{"compound": "ScNbPd6", "space_group": "P4/mmm, no. 123", "system": "Ni-on-Pd substitution (Ni_Pd) (next to 4 Nb and 8 Pd), 1 in 24", "method": "r2SCAN+rVV10", "energy of substitution [eV]": 0.42}
{"compound": "CoPtPdCu", "space_group": "P4mm, no. 99", "system": "Fe-on-Cu substitution (Fe_Cu), 1 in 8", "method": "PET-OMat-S (machine-learned potential)", "energy of substitution [eV]": 0.00}
{"compound": "V2Ir3Al", "space_group": "P4/mmm", "system": "Zn substituting for Al, 1 in 4", "method": "r2SCAN+SOC", "energy of substitution [eV]": 1.34}
{"compound": "Li3Tl", "space_group": "Fm-3m", "system": "Cd substituting for Tl, 1 in 8", "method": "AM05", "remark": "doubtful: it includes the strain energy of another functional's geometry", "energy of substitution [eV]": 0.28}